First-principles data

We ran r2SCAN on r2SCAN+rVV10 geometries on a Pca2_1 ZrO₂ (111) slab in vacuum (5 cation layers) (c-axis polarization, per 46 Å² cell: 1 extra NH₂⁻ on the positive side, 1 extra H⁺ on the negative side) (remark: not checked against measurements) and found that its E_surf (mean of both faces, relative to the crystal and free NH3 at 0 K) is 1.05 J/m^2, its energy with respect to the bulk monoclinic (P21/c) phase and isolated NH₃ at 0 K is 349.9 meV per cation, its E_rel of the parent crystal (reference: bulk monoclinic P21/c) is 50.0 meV per cation and its ΔE per surface charge pair added by NH₃ uptake, vs. the bare slab (negative if favorable) is -1.705 eV.
We ran LDA on r2SCAN+rVV10 geometries on a Pca2_1 HfO₂ (010) slab in vacuum (6 cation layers) (polar direction c, strained -1.5% along both in-plane directions, no surface passivation) (remark: not checked against measurements) and found that its E_surf (mean of both faces, relative to the equally strained crystal) is 2.39 J/m^2, its energy with respect to strain-free monoclinic bulk (P21/c) is 683.0 meV per cation, its relative energy of the identically strained bulk counterpart (unstrained monoclinic P21/c bulk taken as zero) is 47.9 meV per cation and its magnitude of the vacuum-level offset between the two faces is 0.00 eV.
When a free-standing (110) film of 7 cation layers cut from polar orthorhombic (Pca21) Hf0.5Zr0.5O2 (polar axis c, Hf and Zr in alternate planes, bare) is calculated with HSE06 on r2SCAN+rVV10 geometries (remark: not checked against measurements), the E_surf (mean of both faces) is 1.68 J/m^2, the total energy relative to the bulk m-phase (P21/c) is 618.5 meV per cation, the E_rel of the parent crystal (reference: bulk monoclinic P21/c) is 67.1 meV per cation and the magnitude of the vacuum-level offset between the two faces is 0.15 eV.